Simulation summary

1. orthorhombic Pd2Se3 (#59): r2SCAN+rVV10 energy of a vacancy of Se in a face 1.70 eV
2. orthorhombic SiSe (#62), element: Se, face: (1 0 0): r2SCAN+rVV10 energy of a vacancy of Se in a face 1.90 eV